Task: estimate the r2SCAN+rVV10 result for CuTiSn2S5 [Cmc21].
Answer: average Bader charge of Cu 0.54 e, average Bader charge of Ti 1.82 e, average Bader charge of Sn 1.20 e and average Bader charge of S -0.95 e